Computed values

Task: estimate the r2SCAN molecular dynamics result for a PKA on the C sublattice of carbon (Fd3̄m) (184-atom cell, T = 0 K, struck atom bound to 4 C atoms, initial momentum tilted about 3° from [110] and 37° from the direction of a bonding partner, C atom 2.5 Å forward along the recoil axis at a lateral offset of 0.1 Å).
Answer: highest kinetic energy reached by any atom except the primary knock-on atom after a recoil of 11.9 eV 1.8 eV, highest kinetic energy reached by any atom except the primary knock-on atom after a recoil of 17.2 eV 2.4 eV, highest kinetic energy reached by any atom except the primary knock-on atom after a recoil of 20.6 eV 2.7 eV, highest kinetic energy reached by any atom except the primary knock-on atom after a recoil of 24.8 eV 3.2 eV, highest kinetic energy reached by any atom except the primary knock-on atom after a recoil of 29.7 eV 4.2 eV and highest kinetic energy reached by any atom except the primary knock-on atom after a recoil of 35.7 eV 3.9 eV

Q: What does r2SCAN molecular dynamics give for a PKA on the O sublattice of alumina (corundum structure, PKA coordinated by 4 Al, 190-atom supercell at 0 K, recoil direction [1 -0.64 -0.36 -0.5], 54° from the direction to a bonded neighbor, impact parameter 0.7 Å with the O atom 2.6 Å ahead)?
A: The highest kinetic energy reached by any atom except the primary knock-on atom after a recoil of 32.6 eV is 6.6 eV and the highest kinetic energy reached by any atom except the primary knock-on atom after a recoil of 35.7 eV is 7.7 eV.

Task: estimate the r2SCAN molecular dynamics result for a PKA on the Mg sublattice of magnesium oxide (Fm3̄m) (T = 0 K, 184 atoms, CN = 6 (O), initial velocity along [0.39 -0.47 -1], 32° off the PKA→bonded neighbor vector, impact parameter b = 1.1 Å to O 1.8 Å ahead).
Answer: highest kinetic energy reached by any atom except the primary knock-on atom after a recoil of 11.9 eV 2.3 eV, highest kinetic energy reached by any atom except the primary knock-on atom after a recoil of 14.3 eV 2.7 eV, highest kinetic energy reached by any atom except the primary knock-on atom after a recoil of 17.2 eV 3.3 eV, highest kinetic energy reached by any atom except the primary knock-on atom after a recoil of 20.6 eV 3.9 eV, highest kinetic energy reached by any atom except the primary knock-on atom after a recoil of 24.8 eV 4.5 eV and highest kinetic energy reached by any atom except the primary knock-on atom after a recoil of 29.7 eV 5.2 eV

Q: What does r2SCAN molecular dynamics give for a PKA on the C sublattice of silicon carbide (F4̄3m) (184-atom cell, T = 0 K, struck atom bound to 4 Si atoms, initial momentum tilted about 3° from [111] and 68° from the direction of a bonding partner, Si atom 3.2 Å forward along the recoil axis at a lateral offset of 1.6 Å)?
A: The highest kinetic energy reached by any atom except the primary knock-on atom after a recoil of 24.8 eV is 1.6 eV.

Task: estimate the r2SCAN molecular dynamics result for a recoiling O atom in HfO2 (monoclinic baddeleyite structure, axes a < b < c, β = 99°, bonded to 3 Hf, 192-atom cell at 0 K, kicked along [-1 -0.35 0.36], 68° from pointing at a bonded neighbour, on a line that passes 0.8 Å from the Hf atom 3.5 Å ahead).
Answer: highest kinetic energy reached by any atom except the primary knock-on atom after a recoil of 32.6 eV 3.8 eV and highest kinetic energy reached by any atom except the primary knock-on atom after a recoil of 35.7 eV 5.2 eV

Q: What does r2SCAN molecular dynamics give for a PKA on the Si sublattice of silicon (Fd3̄m) (T = 0 K, 144 atoms, CN = 4 (Si), initial velocity along [-1 0.03 0.54], 40° off the PKA→bonded neighbor vector, impact parameter b = 1.1 Å to Si 3.7 Å ahead)?
A: The highest kinetic energy reached by any atom except the primary knock-on atom after a recoil of 20.6 eV is 4.9 eV, the highest kinetic energy reached by any atom except the primary knock-on atom after a recoil of 22.6 eV is 6.2 eV, the highest kinetic energy reached by any atom except the primary knock-on atom after a recoil of 24.8 eV is 7.9 eV, the highest kinetic energy reached by any atom except the primary knock-on atom after a recoil of 29.7 eV is 11.6 eV, the highest kinetic energy reached by any atom except the primary knock-on atom after a recoil of 32.6 eV is 13.9 eV and the highest kinetic energy reached by any atom except the primary knock-on atom after a recoil of 35.7 eV is 16.3 eV.

Q: What does r2SCAN molecular dynamics give for a PKA on the N sublattice of silicon nitride (β-Si₃N₄, 182-atom supercell, T = 0 K, site not on a 3-fold axis, coordinated by 3 Si, initial velocity ≈3° from [112̄0] and 60° from the vector to a bonded atom, N lying 2.5 Å along and 1.4 Å off the recoil line)?
A: The highest kinetic energy reached by any atom except the primary knock-on atom after a recoil of 11.9 eV is 1.2 eV, the highest kinetic energy reached by any atom except the primary knock-on atom after a recoil of 14.3 eV is 1.2 eV, the highest kinetic energy reached by any atom except the primary knock-on atom after a recoil of 17.2 eV is 1.8 eV, the highest kinetic energy reached by any atom except the primary knock-on atom after a recoil of 20.6 eV is 1.7 eV, the highest kinetic energy reached by any atom except the primary knock-on atom after a recoil of 22.6 eV is 3.4 eV and the highest kinetic energy reached by any atom except the primary knock-on atom after a recoil of 24.8 eV is 2.8 eV.

Task: estimate the r2SCAN molecular dynamics result for a PKA on the Ge sublattice of germanium (Fd3̄m) (144-atom cell, T = 0 K, struck atom bound to 4 Ge atoms, initial momentum tilted about 3° from [1̄1̄1̄] and 69° from the direction of a bonding partner, Ge atom 4.2 Å forward along the recoil axis at a lateral offset of 2.1 Å).
Answer: highest kinetic energy reached by any atom except the primary knock-on atom after a recoil of 6.91 eV 1.8 eV, highest kinetic energy reached by any atom except the primary knock-on atom after a recoil of 8.29 eV 2.5 eV, highest kinetic energy reached by any atom except the primary knock-on atom after a recoil of 9.09 eV 2.6 eV and highest kinetic energy reached by any atom except the primary knock-on atom after a recoil of 9.95 eV 0.2 eV

Task: estimate the r2SCAN molecular dynamics result for a PKA on the N sublattice of aluminum nitride (P6₃mc) (wurtzite, coordinated by 4 Al, 192-atom supercell at 0 K, recoil direction about 3° from [0001] and 69° from the direction to a bonded neighbor, impact parameter 0.2 Å with the Al atom 3.1 Å ahead).
Answer: highest kinetic energy reached by any atom except the primary knock-on atom after a recoil of 11.9 eV 0.5 eV, highest kinetic energy reached by any atom except the primary knock-on atom after a recoil of 14.3 eV 0.9 eV, highest kinetic energy reached by any atom except the primary knock-on atom after a recoil of 17.2 eV 2.0 eV, highest kinetic energy reached by any atom except the primary knock-on atom after a recoil of 20.6 eV 3.8 eV, highest kinetic energy reached by any atom except the primary knock-on atom after a recoil of 24.8 eV 6.7 eV and highest kinetic energy reached by any atom except the primary knock-on atom after a recoil of 29.7 eV 10.1 eV